Computed values

orthorhombic InSbTe3 (Pnma), sheet, 4-layer; rVV10; ionization potential 5.08 eV
Sb2Te5, neutral Sb-on-Te antisite (4-fold site) in a sheet, 35-atom cell; r2SCAN; ionization potential 5.09 eV